Computed values

## molybdenum tribromide (MoBr₃) (C2/m), using the MoCl₃ cell parameters
r2SCAN+rVV10 results
magnetic moment: 0.00 μB/atom

## Ca₂O₈Sn₃ (C2/m), ε_[010] = +2%, uniaxial
PBEsol results
lowest optical phonon at the zone centre (negative if imaginary): 115.9 cm⁻¹
mean electronic relative permittivity: 3.782
long-wavelength refractive index (mean over directions): 1.945